CO⁺ + Ni(N₂) + 2e⁻ fragmentation channel of gas-phase Ni(CO)(N₂) under electron impact | CCSD(T)//ωB97X-D3(BJ) (remark: not checked against measurements; some of this molecule's thresholds have a large triples correction) | thermochemical reaction threshold ΔE(0 K): 16.24 eV
process AlS(g) + e⁻ → Al⁺(g) + S(g) + 2e⁻ | B2GP-PLYP-D3(BJ)//ωB97X-D3(BJ) (remark: not checked against measurements) | thermochemical reaction threshold ΔE(0 K): 10.02 eV
gas-phase dissociative electron attachment e⁻ + La(vinyl)Cl2 → La(vinyl)Cl + Cl⁻ | ωB97M-V//ωB97X-D3(BJ) (remark: not checked against measurements) | thermochemical reaction threshold ΔE(0 K): 1.85 eV
La⁻ + NH₂ channel in DEA to La(NH₂) in the gas phase | CCSD(T)//ωB97X-D3(BJ) (remark: not checked against measurements; an atom's spin-orbit lowering may be too small) | thermochemical reaction threshold ΔE(0 K): 3.68 eV
Hf(NH₂)₃ + Cl⁺ + 2e⁻ channel in the electron ionization of gas-phase HfCl(NH₂)₃ | CCSD(T)//ωB97X-D3(BJ) (remark: not checked against measurements) | thermochemical reaction threshold ΔE(0 K): 18.37 eV
the gas-phase dissociative ionization e⁻ + FeCp(NH2) → Fe(NH2) + Cp⁺ + 2 e⁻ | PBE0-D3(BJ)//ωB97X-D3(BJ) (remark: not checked against measurements; a ground state's spin is unsure) | thermochemical reaction threshold ΔE(0 K): 11.88 eV
reaction InCl₂I(g) + e⁻ → InCl₂⁻(g) + I(g) | CCSD(T)//ωB97X-D3(BJ) (remark: not checked against measurements) | thermochemical reaction threshold ΔE(0 K): -0.75 eV
gas-phase ion-pair formation e⁻ + GaMe(OAc) → GaMe⁺ + OAc⁻ + e⁻ | PBE0-D3(BJ)//ωB97X-D3(BJ) (remark: not checked against measurements) | thermochemical reaction threshold ΔE(0 K): 7.71 eV
gas-phase dissociative ionization e⁻ + ZnMePh → ZnMe + Ph⁺ + 2 e⁻ | ωB97M-V//ωB97X-D3(BJ) (remark: not checked against measurements) | thermochemical reaction threshold ΔE(0 K): 11.64 eV
the gas-phase dissociative electron attachment e⁻ + SO2Cl → SOCl⁻ + O | CCSD(T)//ωB97X-D3(BJ) (remark: not checked against measurements; a ground state's spin is unsure) | thermochemical reaction threshold ΔE(0 K): 1.73 eV
the gas-phase ion-pair formation e⁻ + TaCl2I → TaCl2⁺ + I⁻ + e⁻ | PBE0-D3(BJ)//ωB97X-D3(BJ) (remark: not checked against measurements; a ground state's spin is unsure) | thermochemical reaction threshold ΔE(0 K): 8.13 eV
gas-phase dissociative ionization e⁻ + Hf(MeCp)Me(OMe) → Hf(MeCp)(OMe) + CH3⁺ + 2 e⁻ | B2GP-PLYP-D3(BJ)//ωB97X-D3(BJ) (remark: not checked against measurements) | thermochemical reaction threshold ΔE(0 K): 12.87 eV
the gas-phase dissociative electron attachment e⁻ + InH2(SiMe3) → InH(SiMe3)⁻ + H | CCSD(T)//ωB97X-D3(BJ) (remark: not checked against measurements) | thermochemical reaction threshold ΔE(0 K): 1.48 eV
PbH₂⁺ (weakly bound adduct) + H + 2e⁻ channel in electron-impact ionization of gas-phase PbH₃ | B2GP-PLYP-D3(BJ)//ωB97X-D3(BJ) (remark: not checked against measurements) | thermochemical reaction threshold ΔE(0 K): 7.79 eV
gas-phase ion-pair formation e⁻ + MgEtCl → MgEt⁺ + Cl⁻ + e⁻ | B2GP-PLYP-D3(BJ)//ωB97X-D3(BJ) (remark: not checked against measurements) | thermochemical reaction threshold ΔE(0 K): 7.70 eV
electron-impact fragmentation of RuH₂Cl gas into a rearranged RuH₂⁺ cation and the atomic anion Cl⁻ | CCSD(T)//ωB97X-D3(BJ) (remark: not checked against measurements; a species has a lower, rearranged form) | thermochemical reaction threshold ΔE(0 K): 7.30 eV
electron-induced dipolar dissociation of gaseous ZrCl(NH₂) into ZrCl⁺ and NH₂⁻ | ωB97M-V//ωB97X-D3(BJ) (remark: not checked against measurements; a ground state's spin is unsure) | thermochemical reaction threshold ΔE(0 K): 10.31 eV
the gas-phase dissociative electron attachment e⁻ + SiHCl2I → SiHClI + Cl⁻ | r²SCAN-D4//ωB97X-D3(BJ) (remark: not checked against measurements) | thermochemical reaction threshold ΔE(0 K): 0.90 eV
gas-phase DI channel e⁻ + MoHF₂ → 2e⁻ + MoHF⁺ + F | B2GP-PLYP-D3(BJ)//ωB97X-D3(BJ) (remark: not checked against measurements) | thermochemical reaction threshold ΔE(0 K): 13.88 eV
electron-impact ion-pair formation of Ti⁺ and S⁻ from gas-phase TiS | ωB97M-V//ωB97X-D3(BJ) (remark: not checked against measurements; unsure, as CCSD(T) disagrees) | thermochemical reaction threshold ΔE(0 K): 8.85 eV
gas-phase ion-pair formation e⁻ + InCl3(NHMe2) → InCl2(NHMe2)⁺ + Cl⁻ + e⁻ | B2GP-PLYP-D3(BJ)//ωB97X-D3(BJ) (remark: not checked against measurements) | thermochemical reaction threshold ΔE(0 K): 7.27 eV
reaction CH₂CHO(g) + e⁻ → C₂H₃⁻(g) + O(g), parent molecule: vinoxy radical | r²SCAN-D4//ωB97X-D3(BJ) (remark: not checked against measurements) | thermochemical reaction threshold ΔE(0 K): 5.08 eV
electron-impact dissociative attachment of LaBr₃ gas forming LaBr₂ and Br⁻ | CCSD(T)//ωB97X-D3(BJ) (remark: not checked against measurements) | thermochemical reaction threshold ΔE(0 K): 1.39 eV
electron-impact dissociative attachment of CuF(OH) gas forming Cu(OH) and F⁻ | B2GP-PLYP-D3(BJ)//ωB97X-D3(BJ) (remark: not checked against measurements; the double hybrid and the other functionals disagree) | thermochemical reaction threshold ΔE(0 K): -0.15 eV